formula, space group, system, method, electron affinity [eV]
BP, -, sheet, PBE, 4.2
CsCNS(100) slab, "Pnma, no. 62", film thickness 12.3 Å, r²SCAN+D3(BJ)-ATM, 0.9
CdZnS2(11-20) slab, "R3m, no. 160", film thickness 5.9 Å, LDA, 4.2
CaCdZnSb2, P3m1, "(11-20) surface, 9.1 Å film", PBEsol, 3.4
SnGe3Se2Te2(010) slab, "Cm, no. 8", film thickness 10.3 Å, LDA, 4.3
HfTiS2Se2, "Cm, no. 8", "ultrathin sheet, 1L", PBE, 5.4
Cd5S4Se(11-20) slab, "R3m, no. 160", film thickness 6.2 Å, PBEsol, 4.1
PdPtS2, -, "slab model of the (100) surface, approximately 9 Å in thickness, {101}-oriented in the parent tetragonal frame, oxygen in place of the outermost sulfur", PBE, 5.3